| Formula | Space group | System | Theory | Remark | Result |
|---|---|---|---|---|---|
| bare GaN(10-10) | - | C atom (bonded to H, O and 2 C) of intact adsorbed iPrOH, coverage 1.01 per nm² | PBEsol ΔSCF on r2SCAN+rVV10 geometries | not checked against measurements; at best metastable, as a reacted form is lower | C 1s core-level shift (CLS) vs. C bonded to H, O and 2 C in gas-phase iPrOH -0.58 eV |
| 2H-MoSe2 | P63/mmc | I_{Se} defect | G0W0@r2SCAN + r2SCAN+rVV10 relaxation energies | not converged with the cell's size; not checked against measurements | donor level (+/0) above Ev 1.01 eV |
| Ge(100)-2×1 surface saturated with H–Ge–Ge–OH dimers, all oriented the same way within a row | - | Ta atom (in C8H24N4Ta; bonded to 4 N, and to O of the surface) of the adsorbed product of the step O-H* + Ta(NMe2)5 → O-Ta(NMe2)4* + HNMe2, adsorbed at a surface density of 0.78 × 10¹⁴ per cm² | r2SCAN ΔSCF on r2SCAN+rVV10 geometries | its lab check passed, but had no case like this; its calibration, in a metal, may not carry over; the product may have lower forms; less sure for a transition metal in a compound | Ta 4f7/2 core-level binding energy (CLBE, from the surface's pre-adsorption vacuum level, aligned to one measured peak) 29.18 eV |
| adsorbate-free Ti (0001) facet | - | Mo atom (in Cl4Mo; bonded to 4 Cl, and to 3 Ti of the surface) of the adsorbed product of the step MoCl5 → MoCl4* + Cl*, adsorbed at a surface density of 0.84 × 10¹⁴ per cm² | PBEsol ΔSCF on r2SCAN+rVV10 geometries | not checked against measurements; the product may have lower forms; less sure for a transition metal in a compound | Mo 3d5/2 core-level shift vs. Mo bonded to 6 C in gaseous molybdenum hexacarbonyl (adsorbate-free surface work function added) -2.92 eV |
| Zn4SeS3 | P-43m | Zr on Zn's site, an ordered alloy | DD-RSH-CAM | less sure for a partly filled d or f shell; a charge may not be stable | acceptor level (0/-) above Ev 3.67 eV; acceptor level (0/-) below Ec 0.04 eV |
| a W vacancy near the interface of amorphous HfO2 on monolayer WS2 | - | 3.1 Å into the monolayer WS2 from interface 2, at a site bonded to 6 S | HSE06+D3(BJ) | one site in one model; a metastable level; the carrier is trapped on other atoms nearby; not converged with the cell's size; this method missed its lab check; includes rebonding | unrelaxed +1 → 0 transition level above the valence band of monolayer WS2 1.35 eV; ionic relaxation energy in charge state 0 after a vertical transition from charge state +1 0.64 eV; unrelaxed 0 → +1 transition level above the valence band of monolayer WS2 -0.33 eV; ionic relaxation energy in charge state +1 after a vertical transition from charge state 0 1.03 eV; total mass-weighted displacement, +1/0 13.5 amu^½ Å |
| Al3Sc | Pm-3m | randomly placed Zn atoms on Al sites, 12.0 per 100 lattice sites, or 16% of the Al sites, atoms at rest, averaged over directions | PBEsol + Kubo-Greenwood | - | ρ_res 12.2 μΩ cm; specific residual resistivity of the defects ρ0/c 1.0 μΩ cm per % of sites |
| CH3CH2OH* → CH3CHOH* + H* step on the (111) facet of Rh precovered with 1.3 hfac per nm² | - | 1.57 nm² cell, hfac: hexafluoroacetylacetonate | harmonic transition-state theory on optB88-vdW//rev-vdW-DF2 | the same calculation in rev-vdW-DF2 missed its lab check on clean surfaces' barriers; any barrier to entering the layer is left out | log10 γ (reaction probability per gas-phase collision with the surface, no blocking by the layer, 300 °C) -0.4 |